DFT results

compound & case & theory & remark & result \\
\hline
elementary step CHCHC* + O* → CCHC* + OH* on Ru(0001) & - & harmonic transition-state theory on r2SCAN+rVV10//rev-vdW-DF2 & the same calculation in rev-vdW-DF2 missed its lab check on barriers & log10 of the forward reaction rate per site in s⁻¹ at unit coverages and 200 °C -5.1; log10 of the forward reaction rate per site in s⁻¹ at unit coverages and 300 °C -1.9; log10 of the forward reaction rate per site in s⁻¹ at unit coverages and 400 °C 0.4; log10(k$_{rev}$/s⁻¹) at 300 °C, per site at unit coverages 5.0 \\
NH$_{3}$* dissociation into NH$_{2}$* + H* on the Ir(111) surface at an acac coverage of 1.9 nm⁻² & 1.61 nm² cell, acac: acetylacetonate & harmonic transition-state theory on rev-vdW-DF2 & this method missed its lab check on clean surfaces' barriers & log10 of the forward rate constant in s⁻¹ at 200 °C 1.2; log10 of the forward rate constant in s⁻¹ at 300 °C 3.3; log10 of the forward rate constant in s⁻¹ at 400 °C 4.8; log10(k$_{rev}$/s⁻¹) at 300 °C, per site at unit coverages 7.3 \\